Calculated properties

zinc mercury titanium oxide (ZnHgTi2O6) (space group R3, #146) by r2SCAN (remark: doubtful: the cell and its end members may not have kept one structure) → alloy formation enthalpy from the R-3 parent compounds ZnTiO3 and HgTiO3 17.08 meV atom⁻¹